Calculations on S2Se2Sn3Te2 (P3m1, no. 156) with LDA yield a DOS within ~0.2 eV of E_F of 0.323 states/eV per atom.

Calculations on MgLa2InN (P4/mmm) with HSE06 yield a DOS within ~0.2 eV of E_F of 0.195 states/eV per atom, a G_Hill of 46.49 GPa, an isotropic Young's modulus in the Voigt–Reuss–Hill (VRH) scheme of 114.7 GPa, an elastic constant C11 of 146.2 GPa, an elastic constant C12 of 28.22 GPa and an elastic constant C13 of 54.11 GPa.

Calculations on HfPtPdCu intermetallic (I-4m2, no. 119) (+1.6% (001) biaxial strain) with rMS-RPBEl yield a DOS within ~0.2 eV of E_F of 0.362 states/eV per atom, a Fermi-surface average of v_F of 5.648 10⁵ m/s and a mean biaxial stress (tension positive) of 3.876 GPa.

With r2SCAN, we obtain for YTaGe (yttrium tantalum germanide) (P4/nmm, no. 129) (remark: doubtful: the average over energy may be far from the value at the Fermi level itself, and can even change the other way) a DOS within ~0.2 eV of E_F of 0.929 states/eV per atom.

Calculations on Rh3Al5 intermetallic (Cmm2, no. 35) (cell parameters taken from Ag3Al5) with r2SCAN yield a DOS within ~0.2 eV of E_F of 0.468 states/eV per atom.

Calculations on CuMgBi (C2/m) with r2SCAN yield a DOS within ~0.2 eV of E_F of 0.240 states/eV per atom.

Calculations on Ba2Au2Sn intermetallic (Immm, no. 71) ((100) biaxial strain, ε_∥ = +3%, ε_⊥ = 0) with HSE06 yield a DOS within ~0.2 eV of E_F of 0.279 states/eV per atom, an energy relative to the unstrained structure of 14.83 meV per atom and a mean biaxial stress (tension positive) of 2.332 GPa.

Calculations on Zr2PtH2 (zirconium platinum hydride) (I4/mmm, no. 139) with r2SCAN yield a DOS within ~0.2 eV of E_F of 0.672 states/eV per atom, an isotropically averaged Drude plasma energy of 5.250 eV, an intraband plasma frequency ω_p (E ∥ ab) of 5.564 eV, a free-carrier plasma energy in the c direction of 4.559 eV, an orientationally averaged ρλ figure of merit of 8.427 10⁻¹⁶ Ω m² and a (ρλ)_ab of 7.936 10⁻¹⁶ Ω m².